DFT results

[r²SCAN+rVV10 with HSE06 band edges] YMg(100) (Pm3̄m)/Ca₃Ti₂O₇(100) (Cmc2₁) stack (remark: this method failed a lab check: a barrier's change between two metals on one substrate): electron barrier = 0.174 eV, hole barrier = 3.86 eV